DFT results

binary-encounter-Bethe (BEB) theory on Hartree-Fock orbitals with an ωB97M-V threshold run on gaseous NiCl, name: nickel monochloride (remark: not checked against measurements; its ionization threshold is unsure; Hartree-Fock's electronic state may differ from DFT's; an electronic state is unsure) finished: total electron-impact ionization cross section at the peak = 7.46 Å², E(σ_max) for electron-impact ionization = 76 eV
binary-encounter-Bethe (BEB) theory on Hartree-Fock orbitals with an ωB97M-V threshold run on gaseous GeCl3(OH), name: trichloro(hydroxy)germane (remark: not checked against measurements) finished: total electron-impact ionization cross section at the peak = 12.8 Å², E(σ_max) for electron-impact ionization = 76 eV
binary-encounter-Bethe (BEB) theory on Hartree-Fock orbitals with an ωB97M-V threshold run on gaseous ZrF3Cl, name: chlorotrifluorozirconium (remark: not checked against measurements; Hartree-Fock's electronic state may differ from DFT's) finished: total electron-impact ionization cross section at the peak = 8.82 Å², E(σ_max) for electron-impact ionization = 100 eV
binary-encounter-Bethe (BEB) theory on Hartree-Fock orbitals with an ωB97M-V threshold run on gaseous CrOF, name: fluorooxochromium (remark: not checked against measurements; its ionization threshold is unsure; Hartree-Fock's electronic state may differ from DFT's) finished: total electron-impact ionization cross section at the peak = 5.23 Å², E(σ_max) for electron-impact ionization = 113 eV
binary-encounter-Bethe (BEB) theory on Hartree-Fock orbitals with an ωB97M-V threshold run on gaseous Sn(hmds), name: (bis(trimethylsilyl)amido)tin (remark: not checked against measurements) finished: total electron-impact ionization cross section at the peak = 29.8 Å², E(σ_max) for electron-impact ionization = 68 eV
binary-encounter-Bethe (BEB) theory on Hartree-Fock orbitals with an ωB97M-V threshold run on gaseous RuH(CO), name: carbonylhydridoruthenium (remark: not checked against measurements; Hartree-Fock's electronic state may differ from DFT's) finished: total electron-impact ionization cross section at the peak = 9.27 Å², E(σ_max) for electron-impact ionization = 78 eV
binary-encounter-Bethe (BEB) theory on Hartree-Fock orbitals with an ωB97M-V threshold run on gaseous Pt(PF3)4, name: tetrakis(trifluorophosphine)platinum (remark: not checked against measurements; Hartree-Fock's electronic state may differ from DFT's) finished: total electron-impact ionization cross section at the peak = 24.3 Å², E(σ_max) for electron-impact ionization = 110 eV
binary-encounter-Bethe (BEB) theory on Hartree-Fock orbitals with an ωB97M-V threshold run on gaseous SiCl3(NH3), name: amminetrichlorosilicon (remark: not checked against measurements) finished: total electron-impact ionization cross section at the peak = 15.4 Å², E(σ_max) for electron-impact ionization = 70 eV
binary-encounter-Bethe (BEB) theory on Hartree-Fock orbitals with an ωB97M-V threshold run on gaseous TaFCl3, name: trichlorofluorotantalum (remark: not checked against measurements; Hartree-Fock's electronic state may differ from DFT's) finished: total electron-impact ionization cross section at the peak = 13.4 Å², E(σ_max) for electron-impact ionization = 78 eV
binary-encounter-Bethe (BEB) theory on Hartree-Fock orbitals with an ωB97M-V threshold run on gaseous MoCpH(CO)3, name: tricarbonyl(cyclopentadienyl)hydridomolybdenum (remark: not checked against measurements; Hartree-Fock's electronic state may differ from DFT's) finished: total electron-impact ionization cross section at the peak = 23.0 Å², E(σ_max) for electron-impact ionization = 82 eV
binary-encounter-Bethe (BEB) theory on Hartree-Fock orbitals with an ωB97M-V threshold run on gaseous Mo(MeCp)(CO)2, name: dicarbonyl(methylcyclopentadienyl)molybdenum (remark: not checked against measurements; its ionization threshold is unsure; Hartree-Fock's electronic state may differ from DFT's) finished: total electron-impact ionization cross section at the peak = 23.6 Å², E(σ_max) for electron-impact ionization = 78 eV
binary-encounter-Bethe (BEB) theory on Hartree-Fock orbitals with an ωB97M-V threshold run on gaseous SnF2Br2, name: dibromodifluorotin (remark: not checked against measurements) finished: total electron-impact ionization cross section at the peak = 11.4 Å², E(σ_max) for electron-impact ionization = 78 eV
binary-encounter-Bethe (BEB) theory on Hartree-Fock orbitals with an ωB97M-V threshold run on gaseous NiF(dmap), name: (1-dimethylamino-2-propoxo)fluoronickel (remark: not checked against measurements; its ionization threshold is unsure; Hartree-Fock's electronic state may differ from DFT's) finished: total electron-impact ionization cross section at the peak = 18.6 Å², E(σ_max) for electron-impact ionization = 94 eV
binary-encounter-Bethe (BEB) theory on Hartree-Fock orbitals with an ωB97M-V threshold run on gaseous Ca(OH)2, name: dihydroxocalcium (remark: not checked against measurements) finished: total electron-impact ionization cross section at the peak = 7.29 Å², E(σ_max) for electron-impact ionization = 77 eV
binary-encounter-Bethe (BEB) theory on Hartree-Fock orbitals with an ωB97M-V threshold run on gaseous TeCl(SH), name: chloro(sulfanyl)tellurium (remark: not checked against measurements) finished: total electron-impact ionization cross section at the peak = 12.0 Å², E(σ_max) for electron-impact ionization = 60 eV
binary-encounter-Bethe (BEB) theory on Hartree-Fock orbitals with an ωB97M-V threshold run on gaseous RuI2(CO)3, name: tricarbonyldiiodoruthenium (remark: not checked against measurements; its ionization threshold is unsure; Hartree-Fock's electronic state may differ from DFT's) finished: total electron-impact ionization cross section at the peak = 21.4 Å², E(σ_max) for electron-impact ionization = 71 eV
binary-encounter-Bethe (BEB) theory on Hartree-Fock orbitals with an ωB97M-V threshold run on gaseous SBr, name: sulfur monobromide (remark: not checked against measurements) finished: total electron-impact ionization cross section at the peak = 7.41 Å², E(σ_max) for electron-impact ionization = 62 eV
binary-encounter-Bethe (BEB) theory on Hartree-Fock orbitals with an ωB97M-V threshold run on gaseous OsBr3, name: osmium tribromide (remark: not checked against measurements; Hartree-Fock's electronic state may differ from DFT's) finished: total electron-impact ionization cross section at the peak = 15.9 Å², E(σ_max) for electron-impact ionization = 66 eV
binary-encounter-Bethe (BEB) theory on Hartree-Fock orbitals with an ωB97M-V threshold run on gaseous InMe2Br, name: bromodimethylindium (remark: not checked against measurements) finished: total electron-impact ionization cross section at the peak = 14.0 Å², E(σ_max) for electron-impact ionization = 70 eV
binary-encounter-Bethe (BEB) theory on Hartree-Fock orbitals with an ωB97M-V threshold run on gaseous NbF5(NH3), name: amminepentafluoroniobium (remark: not checked against measurements; Hartree-Fock's electronic state may differ from DFT's) finished: total electron-impact ionization cross section at the peak = 10.3 Å², E(σ_max) for electron-impact ionization = 118 eV
binary-encounter-Bethe (BEB) theory on Hartree-Fock orbitals with an ωB97M-V threshold run on gaseous Hf(O)H2, name: dihydridooxohafnium (remark: not checked against measurements; Hartree-Fock's electronic state may differ from DFT's) finished: total electron-impact ionization cross section at the peak = 6.89 Å², E(σ_max) for electron-impact ionization = 72 eV
binary-encounter-Bethe (BEB) theory on Hartree-Fock orbitals with an ωB97M-V threshold run on gaseous RhOBr, name: bromooxorhodium (remark: not checked against measurements; its ionization threshold is unsure; Hartree-Fock's electronic state may differ from DFT's) finished: total electron-impact ionization cross section at the peak = 9.84 Å², E(σ_max) for electron-impact ionization = 76 eV
binary-encounter-Bethe (BEB) theory on Hartree-Fock orbitals with an ωB97M-V threshold run on gaseous SiMe3Br, name: bromotrimethylsilane (remark: not checked against measurements) finished: total electron-impact ionization cross section at the peak = 15.9 Å², E(σ_max) for electron-impact ionization = 68 eV
binary-encounter-Bethe (BEB) theory on Hartree-Fock orbitals with an ωB97M-V threshold run on gaseous In(SiH3), name: (silyl)indium (remark: not checked against measurements) finished: total electron-impact ionization cross section at the peak = 9.62 Å², E(σ_max) for electron-impact ionization = 56 eV
binary-encounter-Bethe (BEB) theory on Hartree-Fock orbitals with an ωB97M-V threshold run on gaseous GeMe2(vinyl), name: dimethyl(vinyl)germanium (remark: not checked against measurements) finished: total electron-impact ionization cross section at the peak = 14.5 Å², E(σ_max) for electron-impact ionization = 68 eV
binary-encounter-Bethe (BEB) theory on Hartree-Fock orbitals with an ωB97M-V threshold run on gaseous SF, name: sulfur monofluoride finished: total electron-impact ionization cross section at the peak = 4.11 Å²
binary-encounter-Bethe (BEB) theory on Hartree-Fock orbitals with an ωB97M-V threshold run on gaseous Ta(NtBu)F, name: (tert-butylimido)fluorotantalum (remark: not checked against measurements; Hartree-Fock's electronic state may differ from DFT's; spin-contaminated) finished: total electron-impact ionization cross section at the peak = 18.3 Å², E(σ_max) for electron-impact ionization = 75 eV
binary-encounter-Bethe (BEB) theory on Hartree-Fock orbitals with an ωB97M-V threshold run on gaseous PdH(acac), name: (acetylacetonato)hydridopalladium (remark: not checked against measurements; Hartree-Fock's electronic state may differ from DFT's) finished: total electron-impact ionization cross section at the peak = 19.0 Å², E(σ_max) for electron-impact ionization = 84 eV
binary-encounter-Bethe (BEB) theory on Hartree-Fock orbitals with an ωB97M-V threshold run on gaseous NiHF, name: fluorohydridonickel (remark: not checked against measurements; its ionization threshold is unsure; Hartree-Fock's electronic state may differ from DFT's) finished: total electron-impact ionization cross section at the peak = 4.26 Å², E(σ_max) for electron-impact ionization = 106 eV
binary-encounter-Bethe (BEB) theory on Hartree-Fock orbitals with an ωB97M-V threshold run on gaseous PdCp(OH), name: (cyclopentadienyl)(hydroxo)palladium (remark: not checked against measurements; Hartree-Fock's electronic state may differ from DFT's; a ground state's spin is unsure) finished: total electron-impact ionization cross section at the peak = 17.0 Å², E(σ_max) for electron-impact ionization = 82 eV
binary-encounter-Bethe (BEB) theory on Hartree-Fock orbitals with an ωB97M-V threshold run on gaseous WCl5(NEtMe), name: pentachloro(ethylmethylamido)tungsten (remark: not checked against measurements; Hartree-Fock's electronic state may differ from DFT's) finished: total electron-impact ionization cross section at the peak = 28.4 Å², E(σ_max) for electron-impact ionization = 74 eV
binary-encounter-Bethe (BEB) theory on Hartree-Fock orbitals with an ωB97M-V threshold run on gaseous AlMe2(O2CH), name: (formato)dimethylaluminium (remark: not checked against measurements) finished: total electron-impact ionization cross section at the peak = 12.7 Å², E(σ_max) for electron-impact ionization = 80 eV